Computed values

DFT-HSE06 run on rhombohedral Bi2Se3 (R-3m), interstitial Ag finished: distance from the Ag atom to its nearest neighbour, Se (charge +1) = 2.81 Å